First-principles data

Task: estimate the PBEsol result for the Pb impurity on the (111) surface of Cu in Fm-3m, no. 225 ((332) vicinal, no reconstruction, step B (close-packed, triangular microfacet), 11.7 Å terraces, Pb_ad on the terrace (fcc hollow), 1 Pb/7.6 Å of step) (remark: not checked against measurements; on a coarse k-mesh).
Answer: energy relative to the most stable adatom site on the terrace 0.02 eV

Task: estimate the PBEsol result for the Cu impurity on the (111) surface of Ir in Fm-3m, no. 225 (Cu adatom in a terrace hcp hollow of the unreconstructed stepped (332) surface, 12.5 Å terraces separated by close-packed B steps with triangular microfacets, one adatom per 8.1 Å of step) (remark: not checked against measurements; on a coarse k-mesh).
Answer: energy relative to the most stable adatom site on the terrace 0.03 eV